B3LYP-D4/C-PCM run on first transition state (TS1) along the pathway by which HF breaks the Ga–N bond of Ga(OH)F(H₂O)-NHGa(OH)₂(H₂O) (a cluster representing GaN) in water, 3 further explicit waters, etchant at 1 mol/L, a path on which the metal first binds the new group; at this point: Ga-F forms finished: Ga-N distance (bond to the leaving group) = 1.950 Å, magnitude of the imaginary frequency = 60 cm-1, Ga-F distance (forming bond) = 2.812 Å, angle between the forming bond and the bond to the leaving group = 79 degrees